Calculated properties

crystal; space group; theory; result
Fr3RbK2Bi2; No. 156; PET-MAD-S 1.6 (machine-learned potential); bulk modulus 10 GPa
MgZnPbMnO6; R3; GGA-PBEsol; net magnetic moment 0.30 μB per atom
Mo2Nb2CN; No. 156; MACE-MPA-0 (machine-learned potential); "elastic constant C44 58.09 GPa; Poisson's ratio (Hill average) 0.361; longitudinal speed of sound in a polycrystal 6.709 km/s; transverse speed of sound in a polycrystal 3.128 km/s; elastic Debye temperature 444.3 K"
Pd8Mn; No. 139; r2SCAN+rVV10; net magnetic moment 0.76 μB per atom